Simulation summary

[r²SCAN] intermetallic CrZn3 (#139), ferromagnetic (remark: doubtful): volume = 14.2 Å³ per atom